DFT results

rev-vdW-DF2 run on the transition state for diffusion of S into the Si-terminated NiSi2(111) surface, 2.0 S atoms/nm², between its most stable site up to 2.58 Å deep and that 2.58 to 5.16 Å deep (remark: a whole plane shifted sideways, so it may depend on the slab's size) finished: S local-mode frequency, lower of two normal to the migration path, host frozen = 433 cm^-1, higher frequency of the two S modes orthogonal to the reaction coordinate in a rigid host = 441 cm^-1